Calculated properties

V2Sc2Ge2N (I4/mmm, no. 139) by DFT-r2SCAN => shortest V–N distance 1.99 Å, shortest Sc–N distance 2.23 Å, shortest V–Ge distance 2.74 Å
YSb3S6 (P21/m) by r2SCAN+rVV10 => shortest Sb–S distance 2.45 Å, shortest Y–S distance 2.79 Å